{"formula": "montroydite (mercury(II) oxide)", "sg": "Pnma", "case": "-2.4% biaxial strain in the (010) plane", "xc": "GLLB-SC", "CBM effective mass [m_0]": 1.24}
{"formula": "tungsten(VI) oxide", "sg": "Pbcn", "xc": "r2SCAN", "remark": "doubtful: the result may have an error that comes from the set-up or the analysis", "CBM effective mass [m_0]": 0.40, "lab value": "WO3 (P21/c): electron mass 0.9 m_e (298 K, approximate value)"}
{"formula": "C₃H₁₂TlN", "sg": "R3m", "case": "at 3 GPa", "xc": "rVV10", "remark": "doubtful", "CBM effective mass [m_0]": 2.44}
{"formula": "TiZnP₂O₈", "sg": "C2/m", "xc": "PBEsol", "remark": "doubtful", "CBM effective mass [m_0]": 2.67}
{"formula": "Ge₆SSe₃Te₂", "sg": "P3m1", "xc": "GLLB-SC", "CBM effective mass [m_0]": 0.31}
{"formula": "monoclinic TaBiBa₂O₆", "case": "-4.5% uniaxial strain along [010]", "xc": "HSE06", "CBM effective mass [m_0]": 0.49}
{"formula": "PbB2O3F2", "sg": "P31m", "xc": "HSE06", "CBM effective mass [m_0]": 0.93}
{"formula": "MnCuNaSe₂", "sg": "Cm", "case": "-0.8% biaxial strain in the (001) plane", "xc": "PBEsol", "remark": "doubtful", "CBM effective mass [m_0]": 0.20}